DFT results

With B3LYP-D4/C-PCM with no outer waters, we obtain for [MoO2(C2H3O2)(OH)(H2O)2] in aqueous solution (distorted octahedral, singlet, ligand bound by 1 carboxyl O; ligand, in any protonation state: acetate) a harmonic frequency of the highest-energy normal mode of 3823 cm-1.

Calculations on the aqueous [CrCl3(OH)(H2O)2]⁻ ion (octahedral, spin multiplicity 4) with B3LYP-D4/C-PCM with no outer waters yield a harmonic frequency of the highest-energy normal mode of 3811 cm-1.

With B3LYP-D4/C-PCM with no outer waters, we obtain for [Fe(C5H7O2)(H2O)4]+ in water (octahedral, quintet, ligand bound by 2 carbonyl O; ligand, in any protonation state: acetylacetonate) a harmonic frequency of the highest-energy normal mode of 3833 cm-1.

Calculations on the aqueous species Pt(C2H3N3)(H2O)3²⁺ (square planar, singlet, ligand bound by 1 ring N, protonated at ring N; ligand, in any protonation state: 1,2,4-triazole) with B3LYP-D4/C-PCM with no outer waters yield a harmonic frequency of the highest-energy normal mode of 3764 cm-1.

Calculations on [Au(C6H5N3)(H2O)3]3+ (solvent: water) (square planar, singlet, ligand bound by 1 ring N, protonated at ring N; ligand, in any protonation state: benzotriazole) with B3LYP-D4/C-PCM with no outer waters yield a harmonic frequency of the highest-energy normal mode of 3701 cm-1.

Calculations on aqueous [CrCl2(OH)(H2O)3] (octahedral, quartet) with B3LYP-D4/C-PCM with no outer waters yield a harmonic frequency of the highest-energy normal mode of 3808 cm-1.

With B3LYP-D4/C-PCM with no outer waters, we obtain for aqueous [Cu(H2P2O7)(H2O)5] (octahedral, doublet, ligand bound by 1 phosphoryl O, protonated at phosphoryl O ×2; ligand, in any protonation state: pyrophosphate) a harmonic frequency of the highest-energy normal mode of 3840 cm-1.

With B3LYP-D4/C-PCM with no outer waters, we obtain for [Ni(C3H4N2)(OH)(H2O)4]+ in water (octahedral, triplet, ligand bound by 1 ring N, protonated at ring N; ligand, in any protonation state: imidazole) a harmonic frequency of the highest-energy normal mode of 3829 cm-1.

Calculations on the CeF6²⁻ ion in water solution (octahedrally coordinated, singlet spin state) with B3LYP-D4/C-PCM with no outer waters yield a harmonic frequency of the highest-energy normal mode of 475 cm-1.

Calculations on the MoF(OH)5²⁻ ion in water solution (octahedral, spin multiplicity 3) with B3LYP-D4/C-PCM with no outer waters yield a harmonic frequency of the highest-energy normal mode of 3794 cm-1.

With B3LYP-D4/C-PCM with no outer waters, we obtain for [NiBr(H2O)5]+ in water (octahedral, spin multiplicity 3) a harmonic frequency of the highest-energy normal mode of 3824 cm-1.

With B3LYP-D4/C-PCM with no outer waters, we obtain for the aqueous species AlF(H2O)5²⁺ (octahedrally coordinated, singlet spin state) a harmonic frequency of the highest-energy normal mode of 3807 cm-1.

Calculations on aqueous [Ce(C3H2O4)(OH)(H2O)6] (dodecahedral, doublet, ligand bound by 1 carboxyl O; ligand, in any protonation state: malonate) with B3LYP-D4/C-PCM with no outer waters yield a harmonic frequency of the highest-energy normal mode of 3840 cm-1.

With B3LYP-D4/C-PCM with no outer waters, we obtain for the aqueous [Zn(C6H4O2)(OH)(H2O)]⁻ ion (distorted tetrahedral, singlet, ligand bound by 2 phenolic O; ligand, in any protonation state: catecholate) a harmonic frequency of the highest-energy normal mode of 3823 cm-1.

Calculations on [MoF2(OH)(H2O)3] in aqueous solution (octahedral, spin multiplicity 4) with B3LYP-D4/C-PCM with no outer waters yield a harmonic frequency of the highest-energy normal mode of 3814 cm-1.

Calculations on [In(NH3)6]3+ (solvent: water) (octahedrally coordinated, singlet spin state) with B3LYP-D4/C-PCM with no outer waters yield a harmonic frequency of the highest-energy normal mode of 3555 cm-1.

Calculations on aqueous [Ir(OH)3(H2O)3] (octahedral, singlet) with B3LYP-D4/C-PCM with no outer waters yield a harmonic frequency of the highest-energy normal mode of 3774 cm-1.

Calculations on [Ga(NH3)5(H2O)]3+ (solvent: water) (octahedrally coordinated, singlet spin state) with B3LYP-D4/C-PCM with no outer waters yield a harmonic frequency of the highest-energy normal mode of 3808 cm-1.

Calculations on the CdCl3(OH)²⁻ ion in water solution (tetrahedral, spin multiplicity 1) with B3LYP-D4/C-PCM with no outer waters yield a harmonic frequency of the highest-energy normal mode of 3799 cm-1.

With B3LYP-D4/C-PCM with no outer waters, we obtain for the Hf(HO2)(O2)(OH)3(H2O)²⁻ ion in water solution (distorted pentagonal bipyramidal, singlet, ligand bound by 3 O, protonated at O; ligand, in any protonation state: peroxide) a harmonic frequency of the highest-energy normal mode of 3846 cm-1.

Calculations on the aqueous [Ti(C4H3O6)(OH)2(H2O)]⁻ ion (distorted octahedral, singlet, ligand bound by 1 alcohol O and 2 carboxyl O, protonated at alcohol O; ligand, in any protonation state: L-tartrate) with B3LYP-D4/C-PCM with no outer waters yield a harmonic frequency of the highest-energy normal mode of 3816 cm-1.

With B3LYP-D4/C-PCM with no outer waters, we obtain for [MoOF4(HF)] in aqueous solution (distorted coordination octahedron, total spin 0) a harmonic frequency of the highest-energy normal mode of 3815 cm-1.

Calculations on the aqueous [TeOF3(OH)2]⁻ ion (octahedrally coordinated, singlet spin state) with B3LYP-D4/C-PCM with no outer waters yield a harmonic frequency of the highest-energy normal mode of 3721 cm-1.

With B3LYP-D4/C-PCM with no outer waters, we obtain for [GaCl(OH)(H2O)4]+ in water (octahedrally coordinated, singlet spin state) a harmonic frequency of the highest-energy normal mode of 3815 cm-1.

Calculations on [Cu(C3H6NO2)(H2O)] in aqueous solution (T-shaped, singlet, ligand bound by 1 amine N and 1 carboxyl O; ligand, in any protonation state: β-alaninate) with B3LYP-D4/C-PCM with no outer waters yield a harmonic frequency of the highest-energy normal mode of 3820 cm-1.

Calculations on the RuF4(OH)(H2O)²⁻ ion in water solution (geometry: octahedral, multiplicity: 2) with B3LYP-D4/C-PCM with no outer waters yield a harmonic frequency of the highest-energy normal mode of 3793 cm-1.

Calculations on [WO2(H3SiO4)(OH)(H2O)2] in aqueous solution (distorted octahedral, singlet, ligand bound by 1 O, protonated at O ×3; ligand, in any protonation state: silicate) with B3LYP-D4/C-PCM with no outer waters yield a harmonic frequency of the highest-energy normal mode of 3818 cm-1.

With B3LYP-D4/C-PCM with no outer waters, we obtain for aqueous [Cu(C3H3O4)(H2O)2] (distorted T-shaped, singlet, ligand bound by 1 carboxyl O, protonated at carboxyl O; ligand, in any protonation state: malonate) a harmonic frequency of the highest-energy normal mode of 3817 cm-1.

Calculations on [Al(C3H2O4)(H2O)4]+ in water (octahedral, singlet, ligand bound by 2 carboxyl O; ligand, in any protonation state: malonate) with B3LYP-D4/C-PCM with no outer waters yield a harmonic frequency of the highest-energy normal mode of 3810 cm-1.

Calculations on the aqueous species InBr(H2O)5²⁺ (octahedrally coordinated, singlet spin state) with B3LYP-D4/C-PCM with no outer waters yield a harmonic frequency of the highest-energy normal mode of 3795 cm-1.

With B3LYP-D4/C-PCM with no outer waters, we obtain for aqueous [Ti(C2H7O7P2)(OH)(H2O)3]²⁺ (octahedral, singlet, ligand bound by 2 phosphoryl O, protonated at alcohol O and phosphoryl O ×3; ligand, in any protonation state: 1-hydroxyethane-1,1-diphosphonate) a harmonic frequency of the highest-energy normal mode of 3807 cm-1.

Calculations on aqueous-phase C3H10N2 (singlet; ligand, in any protonation state: 1,3-diaminopropane) with B3LYP-D4/C-PCM with no outer waters yield a harmonic frequency of the highest-energy normal mode of 3552 cm-1.